DFT results

With r2SCAN+D3(BJ), we obtain for orthorhombic TaW₂ (No. 65) an energy of formation of -0.1 eV/atom.

With DFT-PBEsol, we obtain for orthorhombic ZnCd₂STe₂ (No. 21) a volume of 26 Å³/atom.

With Stillinger-Weber (force field), we obtain for trigonal Cd₂ZnS₂Te (No. 156) an elastic constant C44 of 29.49 GPa, a Poisson's ratio (Hill average) of 0.293, a longitudinal speed of sound in a polycrystal of 4.647 km/s, a transverse speed of sound in a polycrystal of 2.514 km/s and an elastic Debye temperature of 282.9 K.

With DFT-PBEsol, we obtain for AlBP2 (P3m1) a volume of 16 Å³/atom.

With DFT-PBEsol, we obtain for orthorhombic ordered CaSe₀.₂₅Te₀.₇₅ (No. 65) (uniaxial [010] strain of +1.5%) a static permittivity of 13.

With PET-MAD-S 1.6 (machine-learned potential), we obtain for Au4Se4Br3F (P1) a lowest optical phonon at the zone centre (negative if imaginary) of 14.06 cm⁻¹.

Calculations on ZrVW2N2 (Amm2) with optPBE-vdW yield a volume of 13 Å³/atom.

Calculations on rhombohedral ZrNb₄ (No. 166) with HSE12 yield a bulk modulus of 155 GPa.

Calculations on rhombohedral LiH₃N₃C₃O₃Cl (No. 160) with DFT-HSE06 yield a theoretical band gap of 6.4 eV.

Calculations on Ni2CuAl3 (Cmmm) with DFT-HSE06 yield a volume of 12 Å³/atom.

With DFT-PBEsol, we obtain for Zn6GeO8 (Fm-3m) a birefringence (extraordinary less ordinary index) of 0.000.

Calculations on NiAs-type MgSe (P63/mmc) (-0.75% biaxial strain in the (0001) plane) with DFT-PBEsol (remark: without LO-TO splitting) yield a top optical phonon of 371 cm-1.

Calculations on trigonal Pt₃Au₂ (No. 164) ((112̄0) in-plane biaxial strain of +3%, no out-of-plane cell relaxation) with PET-OMAD-S (machine-learned potential) (remark: without LO-TO splitting) yield a top optical phonon of 136 cm-1.

Calculations on orthorhombic Pb₂Ge₃C (No. 44) with DFT (LDA) (remark: without LO-TO splitting) yield a top optical phonon of 622 cm-1.

Calculations on cubic Pt₆AuMn (No. 225) with DFT-PBEsol (remark: not the ground state; without LO-TO splitting) yield a top optical phonon of 202 cm-1.

Calculations on Cu3Al3SeS5 (P31m) with DFT-r2SCAN yield an energy of formation of -0.8 eV/atom.

With PET-OMAD-S (machine-learned potential), we obtain for cubic double perovskite Sr₂AlNbO₆ a volume of 12 Å³/atom.

With SevenNet-0 (machine-learned potential), we obtain for rhombohedral LaBiRuAlO₆ (No. 146) a lowest optical phonon at the zone centre (negative if imaginary) of 86.91 cm⁻¹.

With HISS, we obtain for Cd2Sn2As2BiSb (C2) (at 2 GPa) a volume of 30 Å³/atom.

With DFT-PBEsol, we obtain for cubic Ba₂SrSeO₆ (No. 225) a static permittivity of 19.

Calculations on tetragonal Pb₄HgS₃Se₂ (No. 107) with MACE-MPA-0 (machine-learned potential) (remark: without LO-TO splitting) yield a top optical phonon of 218 cm-1.

With DFT-r2SCAN, we obtain for tetragonal TiAuZn₂ (No. 123) (remark: without LO-TO splitting) a top optical phonon of 261 cm-1.

Calculations on InAl3N4 (P3m1) (+1.6% biaxial strain in the (0001) plane) with DFT-r2SCAN yield a strain normal to the (0001) plane of -0.901 %.

With HSE12s, we obtain for orthorhombic B₃N₂P (No. 44) (-0.5% biaxial strain parallel to (100)) a theoretical smallest direct gap of 1.669 eV.